Simulation summary

crystal, case, functional, remark, result
gas-phase reaction Al(dmap)Cl2 → AlCl2 + dmap, dmap: 1-dimethylamino-2-propoxide, ωB97M-V//PBE0-D3(BJ), not checked against measurements, "heat of reaction, ΔH, at 298 K 607.8 kJ mol⁻¹"
the reaction TiCpCl2* → TiCl2* + (Cp)* on Si-terminated C54-TiSi2(111), -, harmonic transition-state theory on rev-vdW-DF2, this method missed its lab check on barriers; the saddle is mainly another motion than the bond's breaking, lg(k_fwd/s⁻¹) at 200 °C 2.5; lg(k_fwd/s⁻¹) at 300 °C 4.4; lg(k_fwd/s⁻¹) at 400 °C 5.7
[Ti(HPO4)(OH)3(H2O)2]⁻ in aqueous solution, "distorted octahedral, singlet, ligand bound by 1 phosphoryl O, protonated at phosphoryl O; ligand, in any protonation state: phosphate", ωB97M-V/SMD//B3LYP-D4 with no outer waters, -, HOMO energy -9.926 eV; lowest virtual orbital energy ε_L (possibly a diffuse state) 0.636 eV; Gibbs energy of solvation in a continuum solvent -323.3 kJ mol⁻¹; μ about the COM 4.43 D
"near-interface As dangling bond back-bonded to one Al, one Ga and one In in Al2O3/As-terminated In0.5Ga0.5As(001)", "1.0 Å into the In0.5Ga0.5As from interface 2, the lower As-terminated (001) face of In0.5Ga0.5As against Al2O3, total charge +1, reaction: As-H + H in a bond of the channel → bare As + H2", HSE06 + transition-state theory with a kT/h prefactor, "one path at one site in one model; the bonds that change differ from those named; more than one step, with one saddle converged; a lower spin state wasn't relaxed; not checked against measurements", "log10 of the forward rate constant (s⁻¹) from the ZPE-corrected barrier at 125 °C -14.6; log10 of the forward rate constant (s⁻¹) from the ZPE-corrected barrier at 400 °C -3.1; log10 of the reverse-reaction rate per second with zero-point vibrational energy correction, 125 °C 1.8; log10 of the reverse-reaction rate per second with zero-point vibrational energy correction, 400 °C 6.6"